Computed values

compound & symmetry & system & theory & remark & result \\
\hline
diplatinum silicide & I4/mmm, no. 139 & unsupported (001) film with a thickness of 0.4 nm, made, 3-atomic-layer slab with two Si-terminated surfaces & RPBE on rescaled r2SCAN geometries & not checked against measurements & excess energy over the bulk crystal (0 K, surplus atoms referred to diamond Si) 0.324 eV/atom; excess energy per nominal surface area (0 K, surplus atoms referred to diamond Si) 0.65 J/m² \\
AuAl2 & Fm-3m & free-standing 1.17 nm diameter [100] nanowire, 36 atoms per repeat, as Al24Au12 & RPBE on rescaled r2SCAN geometries & not checked against measurements; partly reconstructed from the ideal cut & excess energy over the bulk crystal (0 K) 0.441 eV/atom; excess energy per nominal surface area (0 K) 1.11 J/m² \\
dinickel silicide & Pnma, no. 62 & freestanding [100]-oriented nanowire, 0.64 nm in diameter,, 15 atoms per unit cell, composition Ni10Si5 & RPBE on rescaled r2SCAN geometries & not checked against measurements; partly reconstructed from the ideal cut & excess energy over the bulk crystal (0 K) 0.865 eV/atom; excess energy per nominal surface area (0 K) 2.01 J/m² \\
tantalum heminitride & P-3m1, no. 164 & unsupported (01-11) film with a thickness of 1.87 nm, made, 24 atomic layers thick, Ta surface and N subsurface layers on each side, 0.18 Å apart before relaxation & DFT (r2SCAN) & not checked against measurements & excess energy over the bulk crystal (0 K) 0.174 eV/atom; excess energy per nominal surface area (0 K) 1.96 J/m² \\
Ru2Al3 & I4/mmm, no. 139 & freestanding [100]-oriented nanowire, 0.92 nm in diameter,, 15 atoms per unit cell, composition Al9Ru6 & PBEsol on rescaled r2SCAN geometries & not checked against measurements & excess energy over the bulk crystal (0 K) 0.972 eV/atom; excess energy per nominal surface area (0 K) 2.65 J/m² \\
tantalum(IV) carbide & Fm-3m, no. 225 & unsupported (100) film with a thickness of 2.23 nm, made, thickness of 10 atomic planes & PBEsol on rescaled r2SCAN geometries & not checked against measurements & excess energy over the bulk crystal (0 K) 0.111 eV/atom; excess energy per nominal surface area (0 K) 1.81 J/m² \\
Al3Ir & P63/mmc & free-standing 0.98 nm diameter [0001] nanowire, 38 atoms per repeat, as Al28Ir10 & RPBE on rescaled r2SCAN geometries & not checked against measurements; partly reconstructed from the ideal cut; run without spin, though it may be magnetic & excess energy over the bulk crystal (0 K, surplus atoms referred to Ir metal) 0.511 eV/atom; excess energy per nominal surface area (0 K, surplus atoms referred to Ir metal) 1.28 J/m² \\
tantalum monophosphide & I4_1md, no. 109 & freestanding [110]-oriented nanowire, 1.57 nm in diameter,, 58 atoms per unit cell, composition Ta29P29 & PBEsol on rescaled r2SCAN geometries & not checked against measurements; partly reconstructed from the ideal cut & excess energy over the bulk crystal (0 K) 0.664 eV/atom; excess energy per nominal surface area (0 K) 2.69 J/m² \\
tantalum monoarsenide & I4_1md, no. 109 & freestanding [110]-oriented nanowire, 1.62 nm in diameter,, 58 atoms per unit cell, composition Ta29As29 & PBEsol on rescaled r2SCAN geometries & not checked against measurements; partly reconstructed from the ideal cut; a lower structure may have been missed & excess energy over the bulk crystal (0 K) 0.470 eV/atom; excess energy per nominal surface area (0 K) 1.78 J/m² \\
Al3Hf & I4/mmm & free-standing 1.49 nm diameter [100] nanowire, D022 structure, 40 atoms per repeat, as Al30Hf10 & RPBE on rescaled r2SCAN geometries & not checked against measurements; partly reconstructed from the ideal cut & excess energy over the bulk crystal (0 K) 0.521 eV/atom; excess energy per nominal surface area (0 K) 1.78 J/m² \\
HfSi2 & Cmcm & free-standing 0.47 nm diameter [100] nanowire, 4 atoms per repeat, as HfSi3 & RPBE on rescaled r2SCAN geometries & not checked against measurements & excess energy over the bulk crystal (0 K, surplus atoms referred to diamond Si) 1.612 eV/atom; excess energy per nominal surface area (0 K, surplus atoms referred to diamond Si) 1.86 J/m² \\
Ni2Al3 & P-3m1, no. 164 & freestanding [0001]-oriented nanowire, 1.06 nm in diameter,, 32 atoms per unit cell, composition Al19Ni13 & DFT (r2SCAN) & not checked against measurements & excess energy over the bulk crystal (0 K, surplus atoms referred to Ni metal) 0.636 eV/atom; excess energy per nominal surface area (0 K, surplus atoms referred to Ni metal) 2.01 J/m² \\